Crystal & Space group & System & Functional & Remark & Result \\
\hline
TaWSe4 & - & neutral W vacancy in a sheet, 36-atom cell & DFT-PBE & - & thickness excluding van der Waals radii 3.687 Å; average outward breathing displacement of the defect's nearest neighbours 0.011 Å; largest host-atom relaxation distance 0.243 Å \\
rhombohedral ordered Cd$_{0.5}$Hg$_{0.5}$S & R3m, No. 160 & (11$\bar{2}$0) surface, 8.3 Å film & DFT-PBEsol & - & IP 5.77 eV \\
tetragonal TlLi$_2$NaTe$_3$ & P4/mmm, No. 123 & - & DFT-PBEsol & - & isotropic shear modulus μ (Hill approximation) 8.67 GPa; VRH Young's modulus 23.65 GPa; highest Gamma-point phonon wavenumber of the calculated cell 230.3 cm-1 \\
trigonal Al$_6$Cu$_2$Ru & P$\bar{3}$m1, No. 164 & (10$\bar{1}$0) surface, 14.1 Å film & DFT-PBE & - & electron work function 4.44 eV \\
LiAlO2 & P41212 & (001) surface, 9.4 Å film & DFT-PBEsol & - & CBM depth below vacuum 2.53 eV \\
orthorhombic Ga$_3$PSb$_2$ & Imm2, No. 44 & - & DFT-PBEsol & doubtful: the gap is so narrow that the bands may be crossed or inverted & computed E$_g$^dir 0.128 eV \\
1T-TaS$_2$ & - & - & DFT (LDA) & - & density of states N(E) averaged over approximately E$_F$ ± 0.4 eV 0.463 states/eV per atom \\
cubic ordered NaBr$_{0.75}$Cl$_{0.25}$ & Pm$\bar{3}$m, No. 221 & $\mathrm{Te_{Br}}$ defect, 16.7% Te & PBE0 & - & computed largest spacing between adjacent energy levels near the Fermi level 2.495 eV; computed electronic gap between occupied and empty levels 1.294 eV; net spin magnetic moment per cell 1 μB; highest spin moment of any atom 0.462 μB \\
hexagonal Pb$_2$Fe$_3$Hf$_3$Ge & P$\bar{6}$, No. 174 & - & SevenNet-0 (machine-learned potential) & - & volume 18.0 Å^3/atom \\
tetragonal NiPdGe & P4/nmm, No. 129 & (100) surface, 9.0 Å film & DFT-PBEsol & - & electron work function 4.74 eV \\
RuCoAl2 & P4/mmm & - & SevenNet-0 (machine-learned potential) & - & isotropic shear modulus μ (Hill approximation) 55.78 GPa; VRH Young's modulus 152.7 GPa; elastic stiffness c11 253.3 GPa; elastic stiffness c12 169.6 GPa; elastic stiffness c13 168.2 GPa; elastic stiffness c33 231.4 GPa \\
cubic Rh$_2$CuO$_4$ & Fd$\bar{3}$m, No. 227 & - & PW91 & - & net magnetic moment μ 0.00 μB per atom \\
YAlN2 & R-3m & (11-20) surface, 6.4 Å film & DFT-HSE06 & - & IP 3.92 eV \\
zinc-blende Si$_{0.5}$Ge$_{0.5}$ & - & (110) surface, 9.8 Å film, hydrogen-capped & rSCAN & - & IP 4.70 eV \\
tetragonal Os$_2$CsO$_6$ & I4$_1$/amd, No. 141 & - & DFT-PBE & - & length of lattice vector a 7.268 Å; c-axis length 10.28 Å \\
rhombohedral La$_2$CCl & R$\bar{3}$m, No. 166 & (11$\bar{2}$0) surface, 7.6 Å film & DFT-PBEsol & - & average nearest-neighbor distance 2.549 Å; slab thickness between the outermost nuclei 5.692 Å; shortest interatomic contact 2.389 Å \\
trigonal AlCaAs & P3m1, No. 156 & (11$\bar{2}$0) surface, 5.9 Å film & DFT-PBEsol & - & average nearest-neighbor distance 2.636 Å; slab thickness between the outermost nuclei 4.245 Å; shortest interatomic contact 2.466 Å \\
orthorhombic ordered Mg$_{0.25}$Cd$_{0.25}$Zn$_{0.5}$O & Amm2, No. 38 & $\mathrm{Sn_{Cd}}$ defect, 1 in 4 & MS2 & doubtful: it includes the strain energy of another functional's geometry & substitution energy -0.53 eV \\
monoclinic GeSi$_2$N$_4$ & P2$_1$/m, No. 11 & (010) surface, 7.4 Å film & DFT-PBEsol & - & IP 5.89 eV \\
phenacite-type Ge$_3$N$_4$ & - & (0001) surface, 4.6 Å film & HSE06@PBE & - & IP 6.91 eV \\
cubic Cu$_3$Co & Pm$\bar{3}$m, No. 221 & - & SevenNet-0 (machine-learned potential) & - & incompressibility 157 GPa \\
GaAlNAs & P3m1 & (11-20) surface, 7.0 Å film & DFT-PBEsol & - & CBM depth below vacuum 3.99 eV \\
In5P4As & Imm2 & (100) surface, 8.5 Å film & DFT-PBE & - & average nearest-neighbor distance 2.565 Å; slab thickness between the outermost nuclei 7.157 Å; shortest interatomic contact 2.545 Å \\
tetragonal CoPdSi$_4$ & P4/mmm, No. 123 & $\mathrm{Cu_{Co}}$ defect, 12.5% Cu & DFT-PBE & - & density of states N(E) averaged over approximately E$_F$ ± 0.4 eV 0.251 states/eV per atom \\